Calculated properties

Within r²SCAN, Y2InGe [P21/m] is found to have a plasma energy of 3.23 eV, a root-mean-square Fermi velocity of 3.94 ×10⁵ m/s, a product of resistivity and mean free path of 19.7 ×10⁻¹⁶ Ω m², a minimum plasma frequency of 1.94 eV, a maximum Drude plasma frequency of 4.59 eV and a ρλ along the most favorable axis of 9.95 ×10⁻¹⁶ Ω m².